Simulation summary

InCuO (space group Cmme, No. 67); r2SCAN+D3(BJ); electronic density of states near the Fermi level (within about 0.4 eV): 0.157 states/eV per atom
YBa2Cu3O7 (space group Pmmm), +3% uniaxial strain along [100], other dimensions held; optB88-vdW (remark: doubtful); electronic density of states near the Fermi level (within about 0.4 eV): 0.329 states/eV per atom
LaB$_{12}$Pb (space group P4/mmm, No. 123), -2% (001) biaxial strain; DFT-PBE; electronic density of states near the Fermi level (within about 0.4 eV): 0.077 states/eV per atom
W$_{4}$GaS$_{8}$ (space group F$\bar{4}$3m, No. 216); vdW-DF2 (remark: doubtful: the average over energy may be far from the value at the Fermi level itself, and can even change the other way); electronic density of states near the Fermi level (within about 0.4 eV): 0.378 states/eV per atom